{"formula": "LiAgIn2Se4", "sg": "#40", "xc": "GGA-PBEsol", "volume [Å³/atom]": 27}